{"formula": "isolated neutral Br–Y atom pair", "case": "lowest electronic state identified", "xc": "scalar-relativistic r2SCAN", "ΔE from the lowest to the next-lowest electronic configuration found at R = 1.3 Å [eV]": 0.57, "ΔE from the lowest to the next-lowest electronic configuration found at R = 1.4 Å [eV]": 0.12, "ΔE from the lowest to the next-lowest electronic configuration found at R = 1.5 Å [eV]": 0.22, "ΔE from the lowest to the next-lowest electronic configuration found at R = 1.6 Å [eV]": 0.38, "ΔE from the lowest to the next-lowest electronic configuration found at R = 1.8 Å [eV]": 0.46, "ΔE from the lowest to the next-lowest electronic configuration found at R = 2 Å [eV]": 0.38}
{"formula": "the gas-phase dissociation C6H5Br → C6H4Br (SMILES Brc1[c]cccc1) + H", "case": "parent molecule: bromobenzene", "xc": "CCSD(T)//ωB97X-D3(BJ)", "remark": "not checked against measurements", "bond dissociation energy (BDE) at 0 K [eV]": 4.86}